Computed values

At the r2SCAN level, Ta2NbW3Mo6 (Immm, #71) shows a width of hyperbolic range of 0.00 eV and a mean interband ε2 from 800 to 2500 nm of 34.
At the r2SCAN level, YSc4Al5 (P4/mmm, #123) shows a width of hyperbolic range of 0.00 eV and a mean interband ε2 from 800 to 2500 nm of 22.
At the r2SCAN level, ordered Hf0.5Zr0.5P (P-3m1, #164) shows a width of hyperbolic range of 0.00 eV and a mean interband ε2 from 800 to 2500 nm of 34.
At the r2SCAN level, SrNiAsH (P4/nmm) shows a width of hyperbolic range of 0.82 eV and a mean interband ε2 from 800 to 2500 nm of 2.0.